DFT results

Compound & Symmetry & Case & Method & Remark & Result \\
\hline
hcp rhenium & - & - & r2SCAN + spin-orbit coupling & not checked against measurements; the lattice has imaginary phonons at 295 K in one or more functionals & G/A (ballistic) across (0001) 1.04 ×10¹⁵ S/m²; G/A (ballistic) across (10-10) 0.917 ×10¹⁵ S/m²; G/A (ballistic) across (11-20) 0.916 ×10¹⁵ S/m²; G/A (ballistic) across (10-11) 0.938 ×10¹⁵ S/m²; direction-averaged specific Sharvin conductance 0.947 ×10¹⁵ S/m² \\
BaRh3Pb6 & Cmcm & r2SCAN structure, axes c < a < b & LAK & - & G/A (ballistic) across (111) 0.390 ×10¹⁵ S/m² \\
MnP-type rhodium monoarsenide & - & geometry optimized at the r²SCAN level, axis convention b < a < c & r2SCAN + spin-orbit coupling & - & G/A (ballistic) across (111) 0.351 ×10¹⁵ S/m² \\
body-centered cubic sodium & - & cell and coordinates from the r²SCAN meta-GGA & DFT (PBEsol) & - & G/A (ballistic) across (001) 0.525 ×10¹⁵ S/m²; G/A (ballistic) across (110) 0.525 ×10¹⁵ S/m²; G/A (ballistic) across (111) 0.526 ×10¹⁵ S/m² \\